Computed values

compound; space group; functional; formation energy per atom [eV/atom]; lab value
ferrous hydroxide; No. 9; r2SCAN+rVV10; -1.13; Fe(OH)2 (amorphous): formation enthalpy = -569 kJ/mol
I4RaSr; No. 141; HSEsol; -1.91; -
KBaPaO4; P4/mmm; r2SCAN meta-GGA; -3.21; -
lead tetrachloride; No. 217; DFT (PBE); -0.66; -
Cr4Na3O8; No. 166; r2SCAN meta-GGA; -2.27; -
Co5NbO8; R-3m; r2SCAN meta-GGA; -1.60; -
AlB6CrGd; No. 44; DFT (PBE); -0.42; -
HoBi4Sb12; R-3m; r2SCAN meta-GGA; -0.05; -